* 4Hb-tantalum disulfide, Ge dopant on a Ta site (GeTa) (site 1 of 2), 1 of 12 replaced: rVV10 average DOS within approximately ±0.4 eV of the Fermi level 0.498 states/eV per atom
* Zr4GaGe7 (space group C2, No. 5): SOGGA average DOS within approximately ±0.4 eV of the Fermi level 0.240 states/eV per atom
* Au3Al2 (space group R-3m, No. 166), neutral Au vacancy (VAu) (12-fold site), supercell size: 35 atoms: r²SCAN average DOS within approximately ±0.4 eV of the Fermi level 0.300 states/eV per atom
* Ti2Ga5 (space group P4/mbm, No. 127): r2SCAN+SOC average DOS within approximately ±0.4 eV of the Fermi level 0.511 states/eV per atom
* ZrPd4Al3 (space group R-3m): HISS (remark: doubtful: it relaxed to a cell whose proportions differ from the given one's by over 8%) average DOS within approximately ±0.4 eV of the Fermi level 0.355 states/eV per atom
* delta-molybdenum mononitride (space group P63mc, No. 186), Al dopant on a Mo site (AlMo) (site 1 of 2), 1 of 16 replaced: HSE average DOS within approximately ±0.4 eV of the Fermi level 0.300 states/eV per atom
* ZrTa2Ir9 (space group P4/mmm, No. 123), neutral Ir vacancy (VIr) (site 4 of 4), supercell size: 24 atoms: HSE average DOS within approximately ±0.4 eV of the Fermi level 0.409 states/eV per atom
* Sc4RhCo2Zn (space group R-3m, No. 166), Ni dopant on a Rh site (NiRh), 1 of 4 replaced: r²SCAN average DOS within approximately ±0.4 eV of the Fermi level 0.580 states/eV per atom, spin polarization near the Fermi level -0.15 %, net μ_spin per cell 4.03 μ_B, maximum site-projected spin moment 1.360 μ_B
* ZrMo2N3 (space group P63/mcm, No. 193): HSE average DOS within approximately ±0.4 eV of the Fermi level 0.382 states/eV per atom
* Mn3Co2Te6 (space group R-3): GGA-PBEsol average DOS within approximately ±0.4 eV of the Fermi level 0.787 states/eV per atom, spin polarization near the Fermi level -10.36 %, Voigt–Reuss–Hill shear modulus 37.05 GPa, Hill-averaged Young's modulus 93.33 GPa, stiffness matrix element C11 102.6 GPa, stiffness matrix element C12 35.01 GPa
* Mg4La2IrCu (space group Amm2), neutral Mg vacancy (next to 2 Cu, 1 Ir, 5 La and 4 Mg), 24-atom cell: r²SCAN average DOS within approximately ±0.4 eV of the Fermi level 0.603 states/eV per atom
* Y2V2O7 (space group Fd-3m, No. 227), Pd dopant on a vanadium site (Pd_V), 1 of 8 replaced: r²SCAN average DOS within approximately ±0.4 eV of the Fermi level 0.182 states/eV per atom, spin polarization near the Fermi level 98.60 %, net μ_spin per cell 7 μ_B, maximum site-projected spin moment 0.882 μ_B
* Fe4Pt5Pd (space group P4/mmm, No. 123), Ni dopant on a Fe site (NiFe) (site 2 of 2), dopant: Ni, 25%: MS-B86bl average DOS within approximately ±0.4 eV of the Fermi level 0.868 states/eV per atom, spin polarization near the Fermi level -37.10 %, net μ_spin per cell 12.24 μ_B, maximum site-projected spin moment 3.183 μ_B
* In3Te2S2 (space group P-1, No. 2): r²SCAN average DOS within approximately ±0.4 eV of the Fermi level 0.235 states/eV per atom
* AgCu9 (space group Cmmm, No. 65): DFT-LDA average DOS within approximately ±0.4 eV of the Fermi level 0.277 states/eV per atom
* BaCu4Se3 (space group Cmcm, No. 63): GGA-PBEsol average DOS within approximately ±0.4 eV of the Fermi level 0.084 states/eV per atom